Compound, Symmetry, System, Theory, Result
ScTiCu, "P4/nmm, tetragonal", -, PBEsol+DMFT, calculated energy gap 0.00 eV
Sr₂Cu, "I4/mmm, tetragonal", -, r2SCAN, phonon resistivity ρ_ph perpendicular to c at T = 300 K 25.52 uOhm cm; phonon contribution to the c-axis resistivity at 300 K 21.57 uOhm cm; electron-phonon coupling constant λ 0.367; electronic mean free path ℓ at 300 K 7.829 nm
BaSnSb2O8, P-3m1, -, TASK, calculated energy gap 2.75 eV
Mg₂Zr₂Zn, "I4/mmm, tetragonal", -, PET-MAD-S 1.6 (machine-learned potential), lowest optical phonon frequency at Γ (imaginary shown as negative) 96.55 cm⁻¹
Sc2In3YN6, C2/m, -, r2SCAN+D3(BJ), formation enthalpy -1.07 eV atom⁻¹
Fe₄PtNi, "Cmmm, orthorhombic", -, PBEsol, cell length a 3.548 Å; unit-cell parameter b 11.23 Å; cell parameter along the c axis 3.573 Å; mass density 11.13 g/cm^3; mean nearest-neighbour (NN) spacing 2.518 Å
Cs2Li3I5, C2/m, at 4 GPa, PBEsol, static relative permittivity 7.2
ordered Sn₀.₇₅Si₀.₂₅S₂, "P4̄, tetragonal", -, r2SCAN, formation enthalpy -0.51 eV atom⁻¹